Computed values

Ni2In3 on InAlAs2(110)
functional: r2SCAN
energy per unit interface area: 0.81 J m⁻²

SiGe (100) covered by IrSi
functional: r2SCAN
energy per unit interface area: 1.16 J m⁻²

ZnSe (110) covered by Er3Si5
functional: r2SCAN
energy per unit interface area: -0.37 J m⁻²

Ni on ZnO(0001)
functional: r2SCAN
energy per unit interface area: 1.72 J m⁻²

Si (100) covered by Zr3Si2, with segregated B
functional: r2SCAN
energy per unit interface area: 0.90 J m⁻²

AlGaN2 (0001) covered by Ag3Sb
functional: r2SCAN
energy per unit interface area: 1.45 J m⁻²

BeTe (110) covered by Pt
functional: r2SCAN
energy per unit interface area: -0.54 J m⁻²

O-terminated diamond (111) covered by Nb
functional: r2SCAN
energy per unit interface area: -5.88 J m⁻²